{"compound": "an O vacancy with added 2 F near the interface of Al2O3 on Ga-terminated GaAs(001)", "system": "0.1 Å into the amorphous Al2O3 from interface 1, the upper cation-terminated (001) face of GaAs against Al2O3", "method": "r2SCAN", "remark": "one site in one model; shallow levels aren't counted", "stable charge across the gap of GaAs [e]": 0.00}